Computed values

ZrSn4S6Se4 (P3m1), P substituting for S (site 4 of 6), 1 in 18 by HSE06+D3(BJ) => substitution energy 2.4 eV
Hf6RuGa2 (P-62m), Ge substituting for Ga, 1 in 6 by PET-OMAD-S (machine-learned potential) => substitution energy -0.6 eV